Calculated properties

When a free-standing rutile (P42/mnm) TiO₂(110) slab with 4 cation layers (2×1 surface unit cell, area 38 Å², H₂O adsorbed on both sides, 4 on each) is calculated with r²SCAN on r²SCAN+rVV10 geometries (remark: not checked against measurements; these methods wrongly put other TiO2 phases below rutile), the excess energy over bulk rutile (space group P42/mnm) and isolated H₂O at 0 K is -210.1 meV per cation.